PBEsol predicts that indium gallium aluminum nitride (InGaAl2N4) [P-42m, No. 111] (-0.8% uniaxial strain along [001]) has an electron effective mass of 0.21 m0.
PBEsol predicts that hafnium zirconium nitride (Hf2Zr5N7) [C2/m, No. 12] (C2/m order with 33% unlike pairs) has a ΔHf of -2.0 eV atom⁻¹.